I substituting for Te (3-fold site) in LaMnOTe2 (C2/m) (1 in 12) was studied in r2SCAN (remark: not the ground state), where its lattice constant a equals 12.20 Å, its lattice constant b equals 4.127 Å, its lattice constant c equals 9.418 Å, its mean distance from the doped site to its 3 nearest neighbours equals 3.036 Å and its change in volume per atom equals 1.546 %.

Within r2SCAN, a neutral N vacancy (site 3 of 8) in Sc4InGa3N8 (P3m1) (48-atom cell) is found to have a mean outward shift of the defect site's first shell of neighbours of 0.029 Å and a largest shift of a host atom of 0.044 Å.

Within r2SCAN+SOC, lithium on the platinum site in Cu3Au-type Cu₃Pt (on 1 of 8 sublattice sites) is found to have a density of states within about 0.4 eV of the Fermi level of 0.384 states/eV per atom.

Within HSE06, the (010) surface plane of LuO₄Y (Cm) (5.4 Å thin film) is found to have a computed smallest direct gap of 3.425 eV.

A neutral hafnium vacancy (14-fold site) in Hf₃Mo₂Pd (Cmmm) (24-site supercell, all Δμ = 0 relative to the elemental phases) was studied in r2SCAN+D3(BJ)-ATM, where its defect formation energy equals 4.4 eV.

Within HISS, the (010) surface of Ti2CoNiSi2 (Pmc21) (6.9 Å film) (remark: doubtful: it includes the strain energy of another functional's geometry) is found to have a surface energy of 2.9 J/m2.

Within r2SCAN, BGaIn₂NP₃ (P1) is found to have a bulk modulus of 104 GPa.

The (010) surface plane of Pt₃Ti₂ (Cmcm) (7.1 Å thin film) was studied in PBEsol, where its density of states within about 0.2 eV of the Fermi level equals 0.634 states/eV per atom.

Within SevenNet-l3i5 (machine-learned potential), AgAuMn (I4mm) is found to have an energy of formation of 0.0 eV/atom.

Within HSE06, FeTi₃ (Pm3̄n) is found to have a density of states within about 0.4 eV of the Fermi level of 1.175 states/eV per atom.

Within MS1, a neutral scandium interstitial in NbPt₂ScSn₂ (Pmn2₁) (24 atoms per supercell) is found to have a computed gap between filled and empty levels of 0.000 eV.

Within r2SCAN, a slab model of the (112̄0) surface of Cu₄P₂Sc (film thickness ~8 Å, plane indexed on the ordered lattice, Ag replacing the outermost Cu atoms) is found to have a work function of 4.5 eV.

A neutral cesium interstitial in cesium tetraiodomercurate (Cs₂HgI₄) (P2₁) (28 atoms per supercell) was studied in PBEsol (remark: doubtful: the moment doesn't fit the electron count, so bands are partly filled on this k-mesh), where its net spin moment of the cell equals 0.750 μB and its largest spin moment on one atom equals 0.210 μB.

Carbon on the boron site in BCo₆Ta₂ (Fm3̄m) (on 1 of 4 sublattice sites) was studied in PBEsol, where its substitution energy equals 0.5 eV.

The (112̄0) surface plane of Ba₂O₂SeTeZn₂ (P3m1) (10.5 Å thin film) was studied in SevenNet-l3i5 (machine-learned potential), where its surface energy equals 0.4 J/m2.

Within r2SCAN, Ga₂MnO₈Sb (Cmmm) is found to have a density of states within about 0.4 eV of the Fermi level of 0.263 states/eV per atom, a spin polarisation near the Fermi level of 73.96 % and a largest spin moment on one atom of 2.432 μB.